{"compound": "monoclinic InGaZnO4", "space_group": "P2/m, #10", "system": "vacancy–silicon complex (V_In–Si_Ga), Ga and Zn ordered in rows, charge -1, spin 1/2, on the In site with 6 O at a mean 2.19 Å, about C1 symmetry, nucleus: In with 6 O at 2.09 to 2.26 Å, 2.24 Å from the atom with the most spin", "method": "DD-PBE0 on HSE06 geometries", "quadrupole coupling eQVzz/h of ¹¹⁵In [MHz]": 153, "net spin on the atom (in its Voronoi cell) [electrons]": -0.005}
{"compound": "bixbyite In2O3", "system": "fluorine–germanium complex (F_i–Ge_In), charge +1, spin 1/2, on the In site with 6 O at a mean 2.18 Å, about C1 symmetry, nucleus: In with 6 O at 2.10 to 2.37 Å, 2.37 Å from the atom with the most spin", "method": "DFT-HSE06", "remark": "a lower, rearranged state exists", "quadrupole coupling eQVzz/h of ¹¹⁵In [MHz]": -198, "field-gradient asymmetry η": 0.55, "net spin on the atom (in its Voronoi cell) [electrons]": -0.003, "net s spin on the atom (in its PAW sphere) [electrons]": -0.002, "net p spin on the atom (in its PAW sphere) [electrons]": -0.003}